Simulation summary

ordered Hf0.25Ti0.75Se2 in P1
functional: r²SCAN
remark: doubtful
effective mass of electrons: 2.31 m0

NbV2 in Fd-3m, neutral missing Nb atom, niobium-rich, 24 atoms/cell
functional: rev-vdW-DF2
remark: doubtful: it includes the strain energy of another functional's geometry
defect formation energy: 5.3 eV

SrTl (110) surface in Pm-3m, film thickness 11.4 Å
functional: GGA-PBEsol
surface energy: 0.6 J m⁻²

CdMgO3Zn in P63mc, neutral missing O atom (next to 1 Mg and 3 Zn), 48-site supercell
functional: r²SCAN
average nearest-neighbor outward relaxation at the defect site: -0.050 Å
largest displacement magnitude among host-lattice atoms: 0.065 Å

Ni4Rh5 (001) surface in I4/mmm, film thickness 5.5 Å
functional: HSE
DOS within ~0.2 eV of EF: 0.401 states/eV per atom
spin polarisation near the Fermi level: -20.02 %
maximum spin magnetic moment on a single atom: 1.329 μ_B

CsKNa2Se2 in P4mm
functional: r²SCAN
effective mass of electrons: 0.28 m0

stannite Cu2CdSnS4 in I-42m, Pd substituting for Cu, 1 in 8
functional: PET-OMat-S (machine-learned potential)
ΔE_sub: 0.8 eV

BiInMgSn (110) surface in P4mm, film thickness 14.6 Å
functional: HSE
remark: doubtful: it includes the strain energy of another functional's geometry
surface energy: 0.4 J m⁻²

NaNbO3 in R3c, neutral F interstitial, 40-atom cell
functional: HSE
calculated largest gap near EF: 3.344 eV
calculated energy of the lowest unoccupied state relative to the highest occupied state: 3.344 eV
M_tot per cell: 1 μ_B
maximum spin magnetic moment on a single atom: 0.544 μ_B
experiment: undoped NaNbO3 (perovskite, Pbcm): band gap 3.3 eV

InMnTi2 in P4/mmm
functional: GGA-PBEsol
volume: 16 Å^3/atom

F6Na2Sn in P-31m, O incorporated on the F sublattice, site fraction 1/36
functional: DFT-LDA
calculated energy of the lowest unoccupied state relative to the highest occupied state: 0.311 eV

Pd3PtTe8 (10-10) surface in P-3m1, film thickness 10.5 Å
functional: r²SCAN
DOS within ~0.2 eV of EF: 0.325 states/eV per atom

GeSc5Te5 (100) surface in C2/m, film thickness 6.0 Å
functional: GGA-PBEsol
calculated bandgap: 0.0 eV

LaPd4P2 in P42/mnm, As substituting for P, 1 in 8
functional: r²SCAN
unit cell dimension a: 7.857 Å
cell parameter along the c axis: 3.827 Å
⟨dNN⟩ (dopant site, 6-fold coordination): 2.585 Å
ΔV_atom/V_atom: 0.793 %

Ga2V3 in P4/mbm
functional: HSE
calculated bandgap: 0.0 eV

Cu6PdPt in P4/mmm, neutral Pd antisite on the Pt site, 32-atom cell, chemical potentials of the pure elements
functional: r²SCAN
defect formation energy: 0.2 eV

3C-GaP, Re incorporated on the Ga sublattice, site fraction 1/16
functional: HSE
remark: doubtful: it includes the strain energy of another functional's geometry
ΔE_sub: 2.6 eV

SnCoGe in F-43m, (110) surface, 14.5 Å film
functional: HSE
remark: doubtful
DOS within ~0.2 eV of EF: 0.404 states/eV per atom

Ga2AlN3 in P-4m2, neutral Ga vacancy (site 3 of 3), 48-atom cell, from the pure elements
functional: OFR2
remark: doubtful: it includes the strain energy of another functional's geometry
defect formation energy: 7.1 eV

F4MgMn in P21/c, Cl incorporated on the F sublattice (next to 1 Mg and 2 Mn), site fraction 1/24
functional: HSE
calculated largest gap near EF: 5.389 eV
calculated energy of the lowest unoccupied state relative to the highest occupied state: 5.389 eV
M_tot per cell: 0.000 μ_B
maximum spin magnetic moment on a single atom: 4.478 μ_B

AuCo2Hf2 (100) surface in P4/mbm, film thickness 3.5 Å
functional: PBEsol+SOC
electron work function: 4.0 eV

SrAuP in P213, (001) surface, 6.5 Å film
functional: r²SCAN
VBM depth below vacuum: 3.6 eV

AgAlS2 in P3m1, Bi incorporated on the Ag sublattice, site fraction 1/9
functional: DFT-LDA
remark: doubtful: the moment doesn't fit the electron count, so bands are partly filled on this k-mesh
M_tot per cell: 1.377 μ_B
maximum spin magnetic moment on a single atom: 0.298 μ_B

Br6CaCsSb in P312
functional: GGA-PBEsol
enthalpy of formation: -1.5 eV atom⁻¹